Computed values

CuBiZrS4 (space group Imma) by HSE → volume 22.6 Å³/atom
PbCd3Se3Te (space group Pmm2), -1.5% biaxial strain in the (010) plane by GGA-PBEsol → volume 31.8 Å³/atom
Cu3CdZn2Te6 (space group P3m1) by MACE-MPA-0 (machine-learned potential) → volume 29.2 Å³/atom
wurtzite SiGe (space group P6<sub>3</sub>mc) by MS0 → volume 21.1 Å³/atom
orthorhombic SnGeC (space group F222) by HSE → volume 18.8 Å³/atom
cubic Mg<sub>6</sub>GeO<sub>8</sub> (space group Fm-3m), at a pressure of 6 GPa by r²SCAN → volume 9.4 Å³/atom
rhombohedral C<sub>5</sub>P<sub>4</sub> (space group R3c), at a pressure of 0.5 GPa by HSE06+D3(BJ) → volume 19.5 Å³/atom
monoclinic Zn<sub>2</sub>HgMgTe<sub>2</sub>Se<sub>2</sub> (space group C2) by SevenNet-0 (machine-learned potential) → volume 29.2 Å³/atom